Q: What does r2SCAN meta-GGA give for CuHg2GaS4 in No. 82?
A: The net magnetic moment μ is 0.00 μB/atom.